First-principles data

| Formula | Symmetry | System | Theory | Remark | Energy of formation [eV/atom] |
|---|---|---|---|---|---|
| ordered In0.5Ga1.5O3 | R32 | - | r²SCAN | - | -2.0 |
| AlHf2B2 | Cmmm | - | r²SCAN | doubtful: it includes the strain energy of another functional's geometry | -0.8 |
| ordered Ni2Ge0.5Si0.5 | P-6m2 | - | r²SCAN | doubtful: it includes the strain energy of another functional's geometry | -0.4 |
| CdPbS2 | Cm | - | SevenNet-0 (machine-learned potential) | doubtful: it includes the strain energy of another functional's geometry | -0.4 |
| ordered Sn1.5Ge1.5N4 | P-6 | - | PET-OMAD-S+D3(BJ) (machine-learned potential) | - | 0.0 |
| Zr2GaLiO6 | P4/mmm | - | SevenNet-0 (machine-learned potential) | - | -2.1 |
| Ba2AgAuBi2 | P-6m2 | - | DFT-LDA | - | -0.8 |
| Nb2MgSr3O9 | P-3m1 | - | MACE-MPA-0+D3(BJ) (machine-learned potential) | - | -3.1 |
| SnZnO2 | R3m | - | GGA-PBE | doubtful: it includes the strain energy of another functional's geometry | -1.1 |
| GeSi5 | Amm2 | - | GGA-PBE | - | 0.0 |
| NiPtSi | P6_3/mmc | - | optB88-vdW | doubtful: it relaxed to a cell whose proportions differ from the given one's by over 8% | -0.4 |
| ordered GaP0.5Sb0.5 | P-4m2 | ordered, space group P-4m2, 17% unlike pairs | WC | doubtful: it includes the strain energy of another functional's geometry | -0.2 |